First-principles data

We ran HSE06 on the neutral point defect Se_Cd (site 2 of 3) in Cd3Zn2Se4Te in Cm, no. 8 (30-atom supercell, elemental reference states) (remark: doubtful: it includes the strain energy of another functional's geometry) and found that its formation energy E_f is 3.14 eV.
When a neutral C interstitial in Ag2In in Pnma (24-atom cell, Ag-rich) is calculated with r2SCAN+D3(BJ)-ATM, the formation energy E_f is 3.58 eV.